| Formula | Space group | System | Functional | Remark | Result |
|---|---|---|---|---|---|
| KCuTe | P63/mmc | (11-20) surface, 8.8 Å film | r2SCAN meta-GGA | - | electron affinity 2.16 eV |
| GaZn<sub>3</sub>La<sub>4</sub>(11-20) surface | R-3m | 7.8 Å film | HISS | doubtful: it includes the strain energy of another functional's geometry | surface energy 0.83 J/m² |
| Ta<sub>2</sub>Zr | P6<sub>3</sub>/mmc | W-for-Ta substitution (6-fold site), 1 in 24 | TM | - | density of states within about 0.4 eV of the Fermi level 1.440 states/eV per atom |
| InCu<sub>2</sub>Zr | - | thin (110)-oriented layer, about 9 Å thick | DFT-LDA | - | density of states within about 0.2 eV of the Fermi level 0.496 states/eV per atom |
| Co5Ni4Cu2Ag | Cm | - | r2SCAN meta-GGA | doubtful: the cells may differ in a second way, such as a distortion that only some of them made, so their differences needn't come from the stated change | energy of mixing from Co5Ni4Cu3 and Co5Ni4Ag3 in the Cm structure 32.27 meV/atom |
| AgNi<sub>2</sub>Zr<sub>2</sub> | P4/mbm | - | HSEsol | - | density of states within about 0.4 eV of the Fermi level 0.566 states/eV per atom |
| Au<sub>3</sub>LaGe | P1 | Al-for-Ge substitution, 1 in 7 | BLYP | - | density of states within about 0.4 eV of the Fermi level 0.405 states/eV per atom |
| Fr6H2Br3F | Cm | - | PET-MAD-S 1.6 (machine-learned potential) | - | volume 39.8 Å³ per atom |
| XA-type GaCoMn<sub>2</sub> | - | Re-for-Mn substitution (next to 4 Co and 4 Mn), 1 in 16 | r2SCAN meta-GGA | - | density of states within about 0.4 eV of the Fermi level 0.399 states/eV per atom; spin polarisation near the Fermi level 23.15 %; net spin moment of the cell 64 μB; largest spin moment on one atom 3.777 μB |
| Cd2Zn2S3Se | Amm2 | Hg substituting for Zn, 1 in 8 | r²SCAN+SOC | - | theoretical widest gap near the Fermi level 1.344 eV; theoretical gap between filled and empty levels 1.344 eV |
| HfY<sub>2</sub>As<sub>3</sub> | C2/m | - | r2SCAN meta-GGA | - | density of states within about 0.4 eV of the Fermi level 0.265 states/eV per atom |
| PdTiGe | P31m | Ru-for-Ti substitution, 1 in 9 | r²SCAN+rVV10 | - | density of states within about 0.4 eV of the Fermi level 0.648 states/eV per atom |
| Fe<sub>2</sub>P<sub>2</sub>O<sub>7</sub>(010) surface | C2/m | 8.0 Å film | HSE06 hybrid DFT | doubtful: the cells may differ in a second way, such as a distortion that only some of them made, so their differences needn't come from the stated change | theoretical band gap 3.65 eV |
| Al<sub>2</sub>CuPtTi<sub>2</sub>(11-20) surface | P-6m2 | 4.3 Å film | MS-B86bl | - | density of states within about 0.2 eV of the Fermi level 1.373 states/eV per atom |
| VMnKF<sub>6</sub> | P312 | - | r2SCAN meta-GGA | - | formation energy -3.10 eV per atom |
| Co2PtTe6 | P-31m | - | BEEF-vdW | - | density of states within about 0.2 eV of the Fermi level 0.504 states/eV per atom |
| RhRuMgSi(110) surface | F-43m | 12.6 Å film | BEEF-vdW | doubtful: it includes the strain energy of another functional's geometry | surface energy 1.79 J/m² |
| MnHf<sub>2</sub>B<sub>2</sub> | P4/mbm | - | r2SCAN meta-GGA | - | formation energy -0.64 eV per atom |
| HgCd<sub>4</sub>S<sub>4</sub>Te(010) surface | Cm | 8.4 Å film | DFT-LDA | doubtful: it includes the strain energy of another functional's geometry | surface energy 0.46 J/m² |
| SnAuAgBaSe<sub>4</sub> | C2 | - | GGA-PBEsol | - | theoretical gap between filled and empty levels 0.136 eV |
| β-AuTi<sub>3</sub> | - | Mo-for-Ti substitution, 1 in 24 | r2SCAN meta-GGA | - | density of states within about 0.4 eV of the Fermi level 0.939 states/eV per atom |
| Cd<sub>3</sub>O<sub>2</sub>Cl<sub>2</sub>(001) surface | P2<sub>1</sub>/c | 14.9 Å film | EV93 | - | theoretical smallest direct gap 1.996 eV |
| Cr<sub>2</sub>FeSrO<sub>8</sub> | P-3m1 | - | PBEsol+DMFT | - | largest lasting moment of a d shell in the paramagnet 4.576 μB; largest instantaneous moment of a d shell 4.625 μB |
| FeVTi<sub>2</sub> | P4/mmm | - | HSE03 | - | density of states within about 0.2 eV of the Fermi level 0.887 states/eV per atom; mean Fermi velocity 3.763 10⁵ m/s |